P6422 TaSi2(10-10) on F-43m ZnS(110) by r²SCAN+rVV10 with HSE06 band edges (remark: this method failed a lab check: a barrier's change between two metals on one substrate) → electron barrier 1.41 eV, hole barrier 1.99 eV
SiGe (110) with a BaMoO₃ (110) overlayer by r²SCAN+rVV10 with HSE06 band edges (remark: this method failed a lab check: a barrier's change between two metals on one substrate) → electron barrier 0.930 eV, hole barrier 0.0785 eV
DyB₂C (space group P4₂/mbc, No. 135), partner: Al(111) by r²SCAN+rVV10 → work of adhesion to Al(111) by r2SCAN+rVV10 2.45 J/m², wetting ratio with Al(111) by r2SCAN+rVV10 1.12
Fm-3m Pt(110) on Pm-3m RbHgF3(110), fit 2 by r²SCAN+rVV10 (remark: this method failed a lab check: work of separation) → work of separation 1.34 J/m²
Sn₂Ti₁₄O₃ (space group C2/m, No. 12), partner: Al(111), face: (0 0 1) by r²SCAN+rVV10 → work of adhesion to Al(111) by r2SCAN+rVV10 2.69 J/m²
LiCl (100) grown on AgScO₂ (011̄2) by r²SCAN+rVV10 → work of separation 0.516 J/m², shortest distance across 1.89 Å, interface dipole 0.0305 eV
Dy on AlGaSb2(001) by r²SCAN with HSE06 band edges (remark: this method failed a lab check: a barrier's change between two contacts on one III–V crystal; this method failed a lab check: a barrier's change between two nitrides or other such compounds on Si or Ge; 4f levels left out) → electron barrier -0.00710 eV, hole barrier 0.855 eV
NaI (100) grown on MgTe (101̄0) by r²SCAN+rVV10 → work of separation 0.235 J/m², shortest distance across 2.96 Å, interface dipole -1.13 eV